Computed values

SiO2(101) (α-cristobalite, 4.9 single silanols/nm²), band of the O-H stretch of OH bonded to Si (2 modes per cell) at the reacting site after the step O-Hf(C5H5)2Cl* + H2O → O-Hf(C5H5)2(OH)* + HCl (earlier: HfCp2Cl2 binds at O-H and loses Cl as HCl), 1.6 nm² surface cell
functional: rev-vdW-DF2
remark: not checked against measurements; the product may have lower forms
infrared intensity (per cell, field normal to the surface): 40 km/mol

clean β-Si3N4(0001) slab, band of the rock of CH3 bonded to Si (the 3rd highest in wavenumber of 3 such; one mode per cell) at the reacting site after the step SiMe3(NMe2) → SiMe3* + NMe2*, 1.5 nm² surface cell
functional: GGA-PBEsol
remark: not checked against measurements; the product may have lower forms
infrared intensity (per cell, field normal to the surface): 1.2 km/mol

bare AlN(10-10), band of the symmetric Si-C stretch of CH3 bonded to Si (mixed with the Al-N stretch of N bonded to three Al and Si; skeletal bend at Al bonded to four N; the higher in wavenumber of 2 such; one mode per cell) at the reacting site after the step SiMe3(NMe2) → SiMe3* + NMe2*, 0.9 nm² cell
functional: r2SCAN+rVV10
remark: not checked against measurements; the product may have lower forms; less sure, as it couples to atoms that were held
infrared intensity (per cell, field normal to the surface): 0.3 km/mol

Si(110) covered with hydrogen except at the reacting site, band of the Ge-Si stretch of SiH2 bonded to Cl and Ge (one mode per cell) at the reacting site after the step SiH2Cl2(g) → SiH2Cl* + Cl* (at two bonded surface atoms (bare Ge and bare Ge)), 1.3 nm² surface cell
functional: GGA-PBEsol
remark: not checked against measurements; the product may have lower forms; less sure, as it couples to atoms that were held; rough, from few k-points
infrared intensity (per cell, summed over both in-plane directions): 1.8 km/mol

O/Ru(0001) at θ = 1/4 ML, hcp hollow sites, (2×2), band of the Ru-O stretch of O bonded to Ru and W (one mode per cell) at the reacting site after the step WF6 → WF5* + F*, 1.0 nm² surface cell
functional: rev-vdW-DF2
remark: not checked against measurements; the product may have lower forms
infrared intensity (per cell, field normal to the surface): 3.0 km/mol

hydroxylated (-111) surface of monoclinic HfO2 with 2.3 terminal OH/nm² and 2.3 bridging OH/nm², band of the antisymmetric Hf-O stretch of O bonded to two Hf (mixed with the bend of OH bonded to two Hf; one mode per cell) at the reacting site after the step O-H* + HfCp2Cl2 → O-Hf(C5H5)2Cl* + HCl, 1.3 nm² surface cell
functional: rev-vdW-DF2
remark: not checked against measurements; the product may have lower forms
infrared intensity (per cell, field normal to the surface): 160 km/mol

amorphous InGaZnO4 surface carrying 6.9 × 10¹⁴ OH/cm², band of the antisymmetric Si-O stretch of O bonded to Ga and Si (mixed with the Ga-O stretch of O bonded to Ga and Si; one mode per cell) at the reacting site after the step O-H* + O-SiH2(NHtBu)* → (O)2SiH2* + tBuNH2 (earlier: SiH2(NHtBu)2 binds at O-H and loses NHtBu as tBuNH2), 1.2 nm² surface cell
functional: r2SCAN+rVV10
remark: not checked against measurements; one small patch, and a learned potential made the glass; the product may have lower forms
infrared intensity (per cell, field normal to the surface): 0.5 km/mol

bare Ag(111), band of the symmetric N-C stretch of CH3 bonded to N (one mode per cell) at the reacting site after the step SiMe3(NMe2) → SiMe3* + NMe2*, 1.2 nm² cell
functional: rev-vdW-DF2
remark: not checked against measurements; the product may have lower forms
infrared intensity (per cell, field normal to the surface): 13 km/mol